Computed values

crystal	system	theory	remark	log₁₀ of the equilibrium fractional surface coverage of the undissociated molecule at 250 °C, reactions excluded
amorphous SiO2 with 4.1 OH per nm²	TiCl4 adsorbed on a full inhibitor layer of bis(dimethylamino)dimethylsilane (bound by SiMe2(NMe2)2 + H* → SiC4H12N* + C2H7N; 2.1 per nm²), 1.45 nm² cell, gas at 10 Pa	transition-state theory on optB88-vdW//r²SCAN+rVV10	not checked against measurements; one patch of a glass that a learned potential made; the slab has a lower form; with estimated vibrations	-7.3